Simulation summary

O vacancy near the interface of SiO2 on a Si0.5Ge0.5(001) layer strained to the Si lattice, 2.0 Å into the amorphous SiO2 from interface 1, total charge 0, reaction: Si-Si + H2 → Si-H + H-Si by HISS + transition-state theory with a kT/h prefactor (remark: one path at one site in one model; may include a change elsewhere in the stack; not checked against measurements) -> log10 of the zero-point-corrected forward rate per second (at 125 °C) -11.1, log10 of the zero-point-corrected forward rate per second (at 400 °C) -1.1, log10 of the zero-point-corrected reverse rate per second (at 125 °C) -20.8, log10 of the zero-point-corrected reverse rate per second (at 400 °C) -6.8
reaction Rh(EtCp)(cod)* → Rh(cod)* + (EtCp)* on Rh(211) precovered with 1.1 (EtCp) per nm², 1.78 nm² cell, cod: 1,5-cyclooctadiene by r2SCAN+rVV10//rev-vdW-DF2 (remark: the same calculation in rev-vdW-DF2 missed its lab check on clean surfaces' barriers; the slab's lower magnetic state isn't used) -> energy of the transition state relative to the gas-phase reactant -3.04 eV
CHC(CH)N* → CHCCH* + N* on Co/Si-terminated CoSi2(110) by harmonic transition-state theory on r2SCAN+rVV10//rev-vdW-DF2 (remark: the same calculation in rev-vdW-DF2 missed its lab check on barriers; the surface itself rearranges) -> log10 of the forward rate constant in s⁻¹ (200 °C) -7.2, log10 of the forward rate constant in s⁻¹ (300 °C) -3.6, log10 of the forward rate constant in s⁻¹ (400 °C) -1.1, log10 of the backward rate constant in s⁻¹ (300 °C, per site at unit coverages) 8.0
unsupported 6-cation-layer slab model of the rutile (P42/mnm) SnO2 (110) surface, dopants in the second cation layer: 2 Ga for Sn and 1 O vacancy in a bare 2×1 cell of 43 Å² by r2SCAN+rVV10 (remark: not checked against measurements; the k-mesh can miss a band edge) -> ionisation energy (face near the dopants) 7.77 eV, ionisation energy (far face) 7.77 eV, electron affinity (face near the dopants) 6.48 eV, electron affinity (far face) 6.48 eV, theoretical band gap (counting any surface states) 1.29 eV